PtSn<sub>2</sub>Nb<sub>2</sub>S<sub>10</sub> in Cm, monoclinic
functional: PET-OMAD-S+D3(BJ) (machine-learned potential)
VRH shear modulus G: 24.99 GPa
Hill-averaged Young's modulus: 63.36 GPa

Ir<sub>6</sub>PtNi in P-6m2, hexagonal
functional: MACE-MPA-0 (machine-learned potential)
VRH shear modulus G: 119.1 GPa
Hill-averaged Young's modulus: 318.4 GPa
elastic stiffness c11: 561.9 GPa
elastic stiffness c12: 251.6 GPa
elastic stiffness c13: 223.1 GPa
elastic stiffness c33: 440.2 GPa

delafossite silver aluminium oxide in R-3m, rhombohedral
functional: DFT-LDA
VRH shear modulus G: 68.74 GPa
Hill-averaged Young's modulus: 183.8 GPa
elastic stiffness c11: 326.2 GPa
elastic stiffness c12: 93.42 GPa
elastic stiffness c13: 84.42 GPa

In<sub>2</sub>Al<sub>4</sub>PAs<sub>5</sub> in Cm, monoclinic
functional: MACE-MPA-0 (machine-learned potential)
VRH shear modulus G: 30.16 GPa
Hill-averaged Young's modulus: 79.19 GPa
ν<sub>VRH</sub>: 0.313
Vickers hardness (empirical model): 4.554 GPa
longitudinal sound velocity v<sub>l</sub> (polycrystalline): 5.170 km/s
polycrystalline transverse sound velocity: 2.698 km/s

ZrMoN<sub>2</sub> in P-6m2, hexagonal
functional: PET-OMat-S (machine-learned potential)
VRH shear modulus G: 116.5 GPa
Hill-averaged Young's modulus: 304.9 GPa
elastic stiffness c11: 411.1 GPa
elastic stiffness c12: 180.6 GPa
elastic stiffness c13: 192.8 GPa
elastic stiffness c33: 431.0 GPa

Hf<sub>4</sub>VN<sub>5</sub> in R-3m, rhombohedral
functional: PET-OMat-S (machine-learned potential)
VRH shear modulus G: 136.6 GPa
Hill-averaged Young's modulus: 345.6 GPa
elastic stiffness c11: 409.0 GPa
elastic stiffness c12: 149.7 GPa
elastic stiffness c13: 172.5 GPa
elastic stiffness c33: 402.2 GPa

fcc Fe in Fm-3m
functional: MACE-MPA-0 (machine-learned potential)
remark: not the ground state
VRH shear modulus G: 75.58 GPa
Hill-averaged Young's modulus: 162.2 GPa
elastic stiffness c11: 113.7 GPa
elastic stiffness c12: 38.24 GPa
elastic stiffness c44: 120.0 GPa
ν<sub>VRH</sub>: 0.073
experiment: Young's modulus = 120 GPa (austenite (fcc), 1185 K, dynamic technique), C11 = 154 GPa (γ (fcc), single crystal, 1428 K, adiabatic, approximate), C12 = 122 GPa (fcc, 1428 K), C44 = 77 GPa (γ (fcc), single crystal, 1428 K, adiabatic, approximate); Fe (α, Im-3m): shear modulus = 82 GPa (293 K); Fe (α, bcc, Im-3m): Poisson's ratio = 0.29

MoSiC<sub>2</sub> in P3m1, trigonal
functional: PET-MAD-S 1.6 (machine-learned potential)
VRH shear modulus G: 84.26 GPa
Hill-averaged Young's modulus: 223.5 GPa
elastic stiffness c11: 344.9 GPa
elastic stiffness c12: 125.1 GPa
elastic stiffness c13: 135.5 GPa
elastic stiffness c33: 471.8 GPa

TlGaPAs in Pmm2, orthorhombic
functional: DFT (PBE)
remark: doubtful
VRH shear modulus G: 30.14 GPa
Hill-averaged Young's modulus: 75.99 GPa
ν<sub>VRH</sub>: 0.261
longitudinal sound velocity v<sub>l</sub> (polycrystalline): 3.916 km/s
polycrystalline transverse sound velocity: 2.228 km/s
Θ<sub>D</sub> (elastic): 249.0 K

PbTiO<sub>2</sub>Te in P4mm, tetragonal
functional: SevenNet-l3i5 (machine-learned potential)
VRH shear modulus G: 21.54 GPa
Hill-averaged Young's modulus: 58.42 GPa
elastic stiffness c11: 130.0 GPa
elastic stiffness c12: 69.08 GPa
elastic stiffness c13: 46.89 GPa
elastic stiffness c33: 69.46 GPa

wurtzite LaN in P63mc
functional: r2SCAN meta-GGA
VRH shear modulus G: 20.91 GPa
Hill-averaged Young's modulus: 58.16 GPa
elastic stiffness c11: 130.7 GPa
elastic stiffness c12: 101.5 GPa
elastic stiffness c13: 80.51 GPa

PbSi5C6 in Cm
functional: PET-OMAD-S+D3(BJ) (machine-learned potential)
VRH shear modulus G: 131.7 GPa
Hill-averaged Young's modulus: 322.6 GPa